a-InGaZnO4, H atom (neighbours Zn at 1.63 Å (which has 2 O), Zn at 1.65 Å (4 O); nearest O at 2.68 and 2.74 Å) at an O vacancy holding two H (charge 0; as two H on metals; the missing O was bonded to 1 Ga and 2 Zn; nearest metals Zn at 1.5 Å, Zn at 2.7 Å, Zn at 2.8 Å, Zn at 3.5 Å and Ga at 3.5 Å)
functional: LAK on r2SCAN geometries
remark: such values missed their lab check, which had only other elements; a learned potential made the glass; the structure isn't a minimum in HSE06; includes a lasting rearrangement of the glass
²H quadrupolar coupling constant (C_Q): 0.105 MHz
η_Q: 0.02